Calculated properties

Calculations on TiF adsorbed on Al-terminated Al3Ti(110) with rev-vdW-DF2 yield a smallest bond length between Ti of the adsorbate and Al of the surface of 2.67 angstrom and a d(Ti–F) in the adsorbate of 1.79 angstrom.